rigid-ion Morse (force field) predicts that SnZn2SiO6 in R3, #146 (ε_biax = -1.2% in the (0001) plane) has a ΔE vs. the undeformed cell of 4.000 meV per atom and a mean in-plane stress (negative in compression) of -5.407 GPa. PBE gives CSi3 in R3m, #160 (ε_biax = -2.4% in the (0001) plane) (remark: doubtful) a ΔE vs. the undeformed cell of 3.925 meV per atom. PBEsol gives Pb6PAs3 in R-3m, #166 (ε_biax = +0.5% in the (0001) plane) a ΔE vs. the undeformed cell of 0.162 meV per atom and a mean in-plane stress (negative in compression) of 0.191 GPa. PET-OMAD-S (machine-learned potential) gives cubic BTO in Pm-3m, #221 (uniaxial strain ε = -1.2% along [111]) a ΔE vs. the undeformed cell of 1.698 meV per atom and a σ_uniaxial (tensile > 0) of -3.662 GPa.